First-principles data

According to r2SCAN meta-GGA, ordered PbHf0.5Ti0.5O3 (P4/mmm) (remark: doubtful) has a mean electron mass of 0.80 m_e. At the vdW-DF2 level, chalcopyrite cadmium silicon diarsenide (-2.25% biaxial strain in the (100) plane, other dimensions held) shows a mean electron mass of 0.06 m_e.